First-principles data

* amorphous HfO2 with 6.7 OH per nm², Hf(NO3)4 adsorbed on a full inhibitor layer of acetic acid (bound by AcOH + OH* → C2H3O2* + H2O; 6.7 per nm²), 1.19 nm² cell: transition-state theory on optB88-vdW//r²SCAN+rVV10 (remark: not checked against measurements; one patch of a glass that a learned potential made; with estimated vibrations) Arrhenius parameter Ea of molecular desorption at 250 °C 1.68 eV, log10 k_des (k_des in s⁻¹) for desorption of the intact molecule at 150 °C -0.2, log10 k_des (k_des in s⁻¹) for desorption of the intact molecule at 250 °C 3.6, log10 k_des (k_des in s⁻¹) for desorption of the intact molecule at 350 °C 6.2
* clean (0001) facet of Ru, RuO4 adsorbed on a full inhibitor layer of benzenethiol (bound by PhSH → C6H5S* + ½ H2; 1.9 per nm²), less one molecule per cell,, lateral cell area: 1.57 nm²: transition-state theory on r²SCAN+rVV10 (remark: not checked against measurements; with estimated vibrations) Arrhenius parameter Ea of molecular desorption at 250 °C 4.59 eV, log10 of the desorption prefactor of the molecularly adsorbed species in s⁻¹ at 250 °C 17.7, log10 k_des (k_des in s⁻¹) for desorption of the intact molecule at 150 °C -37.0, log10 k_des (k_des in s⁻¹) for desorption of the intact molecule at 250 °C -26.5, log10 k_des (k_des in s⁻¹) for desorption of the intact molecule at 350 °C -19.4
* clean (110) facet of W, MoF6 adsorbed on a full inhibitor layer of ethanol (bound by EtOH → C2H5O* + ½ H2; 6.7 per nm²), less one molecule per cell,, lateral cell area: 1.48 nm²: transition-state theory on optB88-vdW//r²SCAN+rVV10 (remark: not checked against measurements; each molecule is taken to wait as the bound ion; the adsorbed precursor is ionized, so this holds only at about one per cell; the reference layer relaxed to a lower form; with estimated vibrations) Arrhenius parameter Ea of molecular desorption at 400 °C 1.66 eV, log10 k_des (k_des in s⁻¹) for desorption of the intact molecule at 250 °C -0.7, log10 k_des (k_des in s⁻¹) for desorption of the intact molecule at 400 °C 2.9, log10 k_des (k_des in s⁻¹) for desorption of the intact molecule at 550 °C 5.1
* bare TiN(100), RuO4 adsorbed on a full inhibitor layer of butyltrihydroxysilane (bound by Si(nBu)(OH)3 → SiC4H11O3* + ½ H2; 5.6 per nm²), 1.78 nm² cell: transition-state theory on rev-vdW-DF2//r²SCAN+rVV10 (remark: not checked against measurements; with estimated vibrations) Arrhenius parameter Ea of molecular desorption at 250 °C 0.37 eV, log10 k_des (k_des in s⁻¹) for desorption of the intact molecule at 150 °C 11.0, log10 k_des (k_des in s⁻¹) for desorption of the intact molecule at 250 °C 11.8, log10 k_des (k_des in s⁻¹) for desorption of the intact molecule at 350 °C 12.4